DFT results

At the r2SCAN meta-GGA level, MgSiF6 (P-31c) shows a formation energy of -3.59 eV/atom. At the r2SCAN meta-GGA level, Ca2InSn (#11) shows an absorption of a small sphere in water (400 to 700 nm) of 15 μm²/μm³ and an absorption of a small sphere in water (700 to 1350 nm) of 5.5 μm²/μm³.